Computed values

ScMoB4 (Immm, no. 71) by r2SCAN → average QTAIM atomic volume of Sc 8.5 Å³, average QTAIM atomic volume of Mo 12.7 Å³, average QTAIM atomic volume of B 8.4 Å³
Mn3(AsO4)2 (P21/c) by HSE06 → largest sphere-integrated Mn moment magnitude 4.22 μB
Nd3ReO7 (Cmcm, no. 63) by r2SCAN → incompressibility 145 GPa
RbNa2AgO2 (Pnnm, no. 58) by r2SCAN → r2SCAN band gap before spin-orbit correction 2.22 eV
Na2Mn2SnS6 (C2/m, no. 12) by r2SCAN → b-axis electron effective mass 1.4 m_0, effective mass of conduction electrons along a direction inclined 2° to the reciprocal lattice vector a* 6.2 m_0, electron effective mass m_e* at 2° from c 17 m_0
Ba2YInSe5 (Cmc21, no. 36) by r2SCAN+rVV10 → ΔE(VB1–VB2) 0.02 eV
Sr2NiSbN (P4/mmm, no. 123) by r2SCAN → Ni–N nearest-neighbor distance 1.77 Å, Sr–N nearest-neighbor distance 2.85 Å, Sr–Sb nearest-neighbor distance 3.35 Å
K2SmMoO4(PO4) (Ibca, no. 73) by r2SCAN → P–O nearest-neighbor distance 1.53 Å, Mo–O nearest-neighbor distance 1.75 Å, Sm–O nearest-neighbor distance 2.34 Å, K–O nearest-neighbor distance 2.68 Å
Mg3Co3Si8 (F-43m, no. 216) by r2SCAN → incompressibility 125 GPa
RbInAs2O7 (P-1, no. 2) by r2SCAN → As–O nearest-neighbor distance 1.66 Å, In–O nearest-neighbor distance 2.11 Å, Rb–O nearest-neighbor distance 2.81 Å
Fr4TiSe4 (I-42m, no. 121) by r2SCAN+rVV10 → enthalpy of formation -1.42 eV per atom
GaMoF6 (R-3, no. 148) by r2SCAN+U → avg. spin mag. moment per Mo (own + induced) 3 μB